DFT results

formula, symmetry, method, c44 [GPa], Poisson's ratio (Hill), aggregate compressional wave velocity V_P [km/s], shear sound speed (polycrystalline) [km/s], Debye temperature from elastic wave velocities [K]
ZrCuGeSi, P4/nmm, SevenNet-l3i5 (machine-learned potential), 59.79, 0.316, 5.380, 2.791, 368.0